{"formula": "AcRhF7", "sg": "P21", "xc": "r²SCAN", "electron occupation of the 2p subshell per fluorine atom": 5.5, "occupied F 2p band center relative to the valence band maximum [eV]": -3.53}
{"formula": "dimanganese phosphide", "sg": "Pnma", "xc": "r²SCAN", "electron occupation of the 3d subshell per manganese atom": 5.9, "centroid of the occupied Mn 3d PDOS (E_F = 0) [eV]": -2.49, "electron occupation of the 3p subshell per phosphorus atom": 3.8, "centroid of the occupied P 3p PDOS (E_F = 0) [eV]": -5.46}
{"formula": "Ba2AgAu3As4", "sg": "P-4m2", "xc": "r²SCAN", "electron occupation of the 4s subshell per arsenic atom": 1.8, "centroid of the occupied As 4s PDOS (E_F = 0) [eV]": -10.92, "electron occupation of the 4p subshell per arsenic atom": 4.0, "centroid of the occupied As 4p PDOS (E_F = 0) [eV]": -3.18}
{"formula": "Rb3PbZn2F9", "sg": "P-3m1", "xc": "r²SCAN", "electron occupation of the 3d subshell per zinc atom": 10, "occupied Zn 3d band center relative to the valence band maximum [eV]": -3.99, "electron occupation of the 2p subshell per fluorine atom": 5.8, "occupied F 2p band center relative to the valence band maximum [eV]": -3.19}
{"formula": "Zr2Ag2GeSiAs2", "sg": "P-4m2", "xc": "r²SCAN", "electron occupation of the 4p subshell per arsenic atom": 3.9, "centroid of the occupied As 4p PDOS (E_F = 0) [eV]": -3.65}
{"formula": "TiW7", "sg": "R-3m", "xc": "r²SCAN", "electron occupation of the 3d subshell per titanium atom": 2.9, "centroid of the occupied Ti 3d PDOS (E_F = 0) [eV]": -1.69, "electron occupation of the 5d subshell per tungsten atom": 5.0, "centroid of the occupied W 5d PDOS (E_F = 0) [eV]": -2.74}
{"formula": "CaCu9Sn4", "sg": "I4/mcm", "xc": "r²SCAN", "electron occupation of the 3d subshell per copper atom": 9.8, "centroid of the occupied Cu 3d PDOS (E_F = 0) [eV]": -3.35, "electron occupation of the 5s subshell per tin atom": 1.5, "centroid of the occupied Sn 5s PDOS (E_F = 0) [eV]": -8.04, "electron occupation of the 5p subshell per tin atom": 3.4, "centroid of the occupied Sn 5p PDOS (E_F = 0) [eV]": -3.66}
{"formula": "CsNa2Y2(BO3)(PO4)2", "sg": "Cmcm", "xc": "r²SCAN", "electron occupation of the 5p subshell per cesium atom": 6.0, "occupied Cs 5p band center relative to the valence band maximum [eV]": -6.42, "electron occupation of the 4d subshell per yttrium atom": 1.2, "occupied Y 4d band center relative to the valence band maximum [eV]": -2.83, "electron occupation of the 2p subshell per boron atom": 1.0, "occupied B 2p band center relative to the valence band maximum [eV]": -3.73}
{"formula": "Ba2AgAu4Si3", "sg": "P-4m2", "xc": "r²SCAN", "electron occupation of the 5p subshell per barium atom": 6.0, "centroid of the occupied Ba 5p PDOS (E_F = 0) [eV]": -13.33, "electron occupation of the 4d subshell per silver atom": 9.9, "centroid of the occupied Ag 4d PDOS (E_F = 0) [eV]": -4.80, "electron occupation of the 5d subshell per gold atom": 9.6, "centroid of the occupied Au 5d PDOS (E_F = 0) [eV]": -5.01}
{"formula": "C8H14CaCl2N6O4", "sg": "P-1", "xc": "r²SCAN+rVV10", "electron occupation of the 2p subshell per carbon atom": 2.4, "occupied C 2p band center relative to the valence band maximum [eV]": -5.54, "electron occupation of the 2p subshell per oxygen atom": 4.9, "occupied O 2p band center relative to the valence band maximum [eV]": -3.67, "electron occupation of the 2p subshell per nitrogen atom": 3.9, "occupied N 2p band center relative to the valence band maximum [eV]": -5.01}
{"formula": "Mg3AgAl3Ge2", "sg": "P-62m", "xc": "r²SCAN", "electron occupation of the 4d subshell per silver atom": 9.7, "centroid of the occupied Ag 4d PDOS (E_F = 0) [eV]": -6.52, "electron occupation of the 3p subshell per aluminum atom": 2.6, "centroid of the occupied Al 3p PDOS (E_F = 0) [eV]": -4.16, "electron occupation of the 4s subshell per germanium atom": 1.4, "centroid of the occupied Ge 4s PDOS (E_F = 0) [eV]": -9.08}
{"formula": "Ba2SrTcO6", "sg": "P21/c", "xc": "r²SCAN", "electron occupation of the 5p subshell per barium atom": 5.9, "centroid of the occupied Ba 5p PDOS (E_F = 0) [eV]": -12.48, "electron occupation of the 4d subshell per technetium atom": 4.3, "centroid of the occupied Tc 4d PDOS (E_F = 0) [eV]": -5.56, "electron occupation of the 2p subshell per oxygen atom": 5.0, "centroid of the occupied O 2p PDOS (E_F = 0) [eV]": -3.38}
{"formula": "CaIrZnGa", "sg": "Amm2", "xc": "r²SCAN", "electron occupation of the 4p subshell per gallium atom": 2.5, "centroid of the occupied Ga 4p PDOS (E_F = 0) [eV]": -3.11}
{"formula": "Rb3Sc(BO3)2", "sg": "P-3m1", "xc": "r²SCAN", "electron occupation of the 2p subshell per oxygen atom": 5.1, "occupied O 2p band center relative to the valence band maximum [eV]": -2.69}
{"formula": "Mg9In2Sn", "sg": "P4/mmm", "xc": "r²SCAN", "electron occupation of the 5p subshell per tin atom": 4.1, "centroid of the occupied Sn 5p PDOS (E_F = 0) [eV]": -2.72}
{"formula": "Tl2GeS3", "sg": "P-1", "xc": "r²SCAN+rVV10", "electron occupation of the 3p subshell per sulfur atom": 4.5, "occupied S 3p band center relative to the valence band maximum [eV]": -2.37}
{"formula": "Ba3Pd2Ga4", "sg": "P-6m2", "xc": "r²SCAN", "electron occupation of the 4p subshell per gallium atom": 2.5, "centroid of the occupied Ga 4p PDOS (E_F = 0) [eV]": -2.00}
{"formula": "KAuTe", "sg": "Pmma", "xc": "r²SCAN+rVV10", "electron occupation of the 3p subshell per potassium atom": 6.0, "occupied K 3p band center relative to the valence band maximum [eV]": -14.43, "electron occupation of the 5d subshell per gold atom": 9.8, "occupied Au 5d band center relative to the valence band maximum [eV]": -4.10, "electron occupation of the 5s subshell per tellurium atom": 1.8, "occupied Te 5s band center relative to the valence band maximum [eV]": -11.10}
{"formula": "ScIr2O6", "sg": "P-31m", "xc": "r²SCAN", "electron occupation of the 3d subshell per scandium atom": 1.1, "centroid of the occupied Sc 3d PDOS (E_F = 0) [eV]": -4.28, "electron occupation of the 5d subshell per iridium atom": 6.5, "centroid of the occupied Ir 5d PDOS (E_F = 0) [eV]": -3.92, "electron occupation of the 2p subshell per oxygen atom": 4.9, "centroid of the occupied O 2p PDOS (E_F = 0) [eV]": -4.45}
{"formula": "CsVOF3", "sg": "Pbam", "xc": "r²SCAN+U", "electron occupation of the 2p subshell per fluorine atom": 5.7, "occupied F 2p band center relative to the valence band maximum [eV]": -4.39}
{"formula": "W2MoAl", "sg": "Ama2", "xc": "r²SCAN", "electron occupation of the 5d subshell per tungsten atom": 5.0, "centroid of the occupied W 5d PDOS (E_F = 0) [eV]": -2.92, "electron occupation of the 4d subshell per molybdenum atom": 5.3, "centroid of the occupied Mo 4d PDOS (E_F = 0) [eV]": -2.85, "electron occupation of the 3p subshell per aluminum atom": 2.3, "centroid of the occupied Al 3p PDOS (E_F = 0) [eV]": -3.65}
{"formula": "Ca3Cu2Ge4", "sg": "C2/m", "xc": "r²SCAN", "electron occupation of the 3d subshell per copper atom": 9.7, "centroid of the occupied Cu 3d PDOS (E_F = 0) [eV]": -3.26, "electron occupation of the 4s subshell per germanium atom": 1.6, "centroid of the occupied Ge 4s PDOS (E_F = 0) [eV]": -8.53, "electron occupation of the 4p subshell per germanium atom": 3.5, "centroid of the occupied Ge 4p PDOS (E_F = 0) [eV]": -2.59}
{"formula": "Ba2Au3GaGe4", "sg": "P-4m2", "xc": "r²SCAN", "electron occupation of the 4p subshell per gallium atom": 2.1, "centroid of the occupied Ga 4p PDOS (E_F = 0) [eV]": -4.15, "electron occupation of the 4s subshell per germanium atom": 1.6, "centroid of the occupied Ge 4s PDOS (E_F = 0) [eV]": -8.31, "electron occupation of the 4p subshell per germanium atom": 3.1, "centroid of the occupied Ge 4p PDOS (E_F = 0) [eV]": -3.02}
{"formula": "LiMgPdSb", "sg": "F-43m", "xc": "r²SCAN", "electron occupation of the 4d subshell per palladium atom": 9.6, "centroid of the occupied Pd 4d PDOS (E_F = 0) [eV]": -4.08, "electron occupation of the 5s subshell per antimony atom": 1.6, "centroid of the occupied Sb 5s PDOS (E_F = 0) [eV]": -10.75, "electron occupation of the 5p subshell per antimony atom": 4.4, "centroid of the occupied Sb 5p PDOS (E_F = 0) [eV]": -4.18}
{"formula": "Cd4AsTe2I", "sg": "I-42m", "xc": "r²SCAN+rVV10", "electron occupation of the 5s subshell per tellurium atom": 1.9, "occupied Te 5s band center relative to the valence band maximum [eV]": -10.77, "electron occupation of the 5p subshell per tellurium atom": 5.1, "occupied Te 5p band center relative to the valence band maximum [eV]": -1.98, "electron occupation of the 5p subshell per iodine atom": 5.6, "occupied I 5p band center relative to the valence band maximum [eV]": -2.88}
{"formula": "C32H36FeN4", "sg": "P-1", "xc": "r²SCAN+rVV10", "electron occupation of the 2p subshell per carbon atom": 2.8, "occupied C 2p band center relative to the valence band maximum [eV]": -5.94}
{"formula": "Mg12In3Ga", "sg": "P4/mmm", "xc": "r²SCAN", "electron occupation of the 5s subshell per indium atom": 1.7, "centroid of the occupied In 5s PDOS (E_F = 0) [eV]": -5.60, "electron occupation of the 5p subshell per indium atom": 3.5, "centroid of the occupied In 5p PDOS (E_F = 0) [eV]": -2.50, "electron occupation of the 4s subshell per gallium atom": 1.7, "centroid of the occupied Ga 4s PDOS (E_F = 0) [eV]": -6.07}
{"formula": "ThPuP2", "sg": "R-3m", "xc": "r²SCAN", "electron occupation of the 3p subshell per phosphorus atom": 3.6, "centroid of the occupied P 3p PDOS (E_F = 0) [eV]": -2.88}
{"formula": "KSm(SO4)2·H2O", "sg": "P21/c", "xc": "r²SCAN", "electron occupation of the 3p subshell per sulfur atom": 1.2, "occupied S 3p band center relative to the valence band maximum [eV]": -5.94, "electron occupation of the 2p subshell per oxygen atom": 4.9, "occupied O 2p band center relative to the valence band maximum [eV]": -2.76}
{"formula": "SrRhPdBi2", "sg": "P21/m", "xc": "r²SCAN+rVV10", "electron occupation of the 4d subshell per rhodium atom": 8.6, "centroid of the occupied Rh 4d PDOS (E_F = 0) [eV]": -2.26, "electron occupation of the 4d subshell per palladium atom": 9.5, "centroid of the occupied Pd 4d PDOS (E_F = 0) [eV]": -2.98, "electron occupation of the 6s subshell per bismuth atom": 1.7, "centroid of the occupied Bi 6s PDOS (E_F = 0) [eV]": -11.38}
{"formula": "NbCoNiB2", "sg": "I-4m2", "xc": "r²SCAN", "electron occupation of the 2p subshell per boron atom": 2.7, "centroid of the occupied B 2p PDOS (E_F = 0) [eV]": -4.46}
{"formula": "Ho4Zn5Ge6", "sg": "Cmc21", "xc": "r²SCAN", "electron occupation of the 5d subshell per holmium atom": 2.3, "centroid of the occupied Ho 5d PDOS (E_F = 0) [eV]": -3.21, "electron occupation of the 3d subshell per zinc atom": 9.9, "centroid of the occupied Zn 3d PDOS (E_F = 0) [eV]": -8.08, "electron occupation of the 4s subshell per germanium atom": 1.5, "centroid of the occupied Ge 4s PDOS (E_F = 0) [eV]": -9.24}